According to derived from G0W0 from r²SCAN (with r²SCAN's spin-orbit coupling added), Ba3Zn2As2O2 (R-3m) has a calculated absolute deviation of the G0W0 bandgap with spin-orbit coupling from 1.7 eV of 0.65 eV.
At the derived from G0W0 from r²SCAN (with r²SCAN's spin-orbit coupling added) level, KGeSiH (P6_3mc) shows a calculated absolute deviation of the G0W0 bandgap with spin-orbit coupling from 1.7 eV of 0.71 eV.
At the derived from G0W0 from r²SCAN (with r²SCAN's spin-orbit coupling added) level, SbTeI (C2/m) shows a calculated absolute deviation of the G0W0 bandgap with spin-orbit coupling from 1.7 eV of 0.42 eV.